Computed values

Compound, Symmetry, System, Method, Remark, Result
Ba4H4Se4I3Br, Cm, -, MS-PBEl, -, orientationally averaged effective hole mass (harmonic average) 2.301 m_0
MgSeO4, I-4, -, LDA, -, V/N 18 Å3/atom
Co6Cu, "C2/m, monoclinic", "gallium atom occupying a cobalt lattice site (Ga_Co) (next to 10 Co and 2 Cu), site fraction 1/30", GGA-PBEsol, -, energy of substitution -0.5 eV
hexagonal GaTe, "P63/mmc, hexagonal", "zinc atom occupying a tellurium lattice site (Zn_Te), site fraction 1/16", r2SCAN+rVV10, doubtful: it includes the strain energy of another functional's geometry, energy of substitution 2.6 eV
CaGa2As2O7, "R32, rhombohedral", "sulfur atom occupying an oxygen lattice site (S_O) (2-fold site), site fraction 1/21", LDA, doubtful: it includes the strain energy of another functional's geometry, energy of substitution 2.8 eV
Hf2Co2Zn, "Immm, orthorhombic", -, PET-OMat-S (machine-learned potential), -, V/N 16 Å3/atom
BaPt2GeBi, "P21/m, monoclinic", -, SCAN+rVV10, doubtful: it includes the strain energy of another functional's geometry, E_form -0.8 eV/atom
Au2Ni3Sn2, R-3m, "neutral Ni-on-Au antisite, 28-atom cell, from the pure elements", r2SCAN+rVV10, -, defect formation enthalpy ΔHf 0.4 eV
YPdGa2Al4, "P4/mmm, tetragonal", "neutral palladium vacancy defect (Vac_Pd), supercell of 32 atoms", WC, -, density of states within about 0.4 eV of the Fermi energy 0.256 states/eV per atom
AgAl5, P4/mmm, "neutral H interstitial, 24-atom cell", GGA-PBEsol, doubtful, density of states within about 0.4 eV of the Fermi energy 0.340 states/eV per atom
CrMn2Si, "P4/mmm, tetragonal", -, GGA-PBEsol, -, elastic modulus C13 202.9 GPa; elastic modulus C33 467.5 GPa; elastic modulus C44 131.9 GPa; VRH Poisson's ratio 0.298; polycrystalline longitudinal sound velocity 7.841 km/s; aggregate shear-wave velocity VS 4.209 km/s
Sb2OSSe, "C2/m, monoclinic", "two-dimensional crystal, thickness 1 layer", LDA, -, ionization potential 5.3 eV
Cu2NiAg3Al2, "Pm, monoclinic", -, EAM (force field), -, "energy of mixing ΔE_mix (reference states: Cu3Ag3Al2 and Ni3Ag3Al2, both in space group Pmm2) 1.457 meV atom⁻¹"
Y3Zn2Al3, Cmcm, -, MACE-MPA-0 (machine-learned potential), without LO-TO splitting, highest phonon wavenumber at q = 0 (without LO–TO splitting) 273 cm-1
ZnBi2MnO6, R3, "neutral O vacancy (3-fold site), 30-atom cell", HSE, -, largest host-atom relaxation distance 0.240 angstrom
ZrTi2SiO8, "Cmmm, orthorhombic", "(100) surface, 9.5-Å-thick slab", N12, -, calculated direct band gap 1.492 eV
CaPb4Se5, "I4/m, tetragonal", -, GGA-PBEsol, -, V/N 28 Å3/atom
ordered WS0.5SeTe0.5, "P3m1, trigonal", "neutral selenium vacancy defect (Vac_Se) (site 1 of 2), 24-atom supercell, referenced to the pure elements", r2SCAN+D3(BJ), -, defect formation enthalpy ΔHf 3.2 eV
ordered Hf0.75Zr0.25S0.5Se1.5, "Pm, monoclinic", -, HSE06+D3, -, average interlayer distance d 6.290 angstrom
Pd5Ni4, "Immm, orthorhombic", "(001) surface, 10.8-Å-thick slab", r²SCAN, -, surface formation energy 2.1 J/m2
AlB2PAs2, Imm2, "neutral As vacancy, 30-atom cell", r2SCAN+rVV10, -, calculated max. energy gap near EF 0.571 eV; calculated electronic gap between occupied and empty levels 0.000 eV
YSc2S3, "P-3m1, trigonal", "(10-10) surface, 6.4-Å-thick slab", HSE, -, work function φ 3.8 eV
MnNi6Zn, P-6m2, "neutral Ni vacancy (site 1 of 2), 24-atom cell, from the pure elements", HSE, doubtful: it includes the strain energy of another functional's geometry, defect formation enthalpy ΔHf 1.3 eV
YNiZn4, P-6m2, "Ga substituting for Zn (8-fold site), 8.33% Ga", GGA-PBEsol, -, density of states within about 0.4 eV of the Fermi energy 0.495 states/eV per atom